Computed values

## V2MgI6 (space group C2/m)
r²SCAN+D3(BJ) results
remark: without LO-TO splitting
highest Γ-point phonon frequency: 244 cm⁻¹

## LaAgMo2O8 (space group I-4), at 20 GPa
DFT-r2SCAN results
remark: without LO-TO splitting
highest Γ-point phonon frequency: 912 cm⁻¹